r²SCAN run on diffusion of Hf along the (101̄2)[12̄10] symmetric tilt GB in hcp Ru (remark: this method missed its lab check) finished: migration barrier of the pair of substitutional Hf and a vacancy on Ru sites (along [1-210]) = 2.46 eV, migration barrier of the pair of substitutional Hf and a vacancy on Ru sites (along [10-1-1]) = 3.45 eV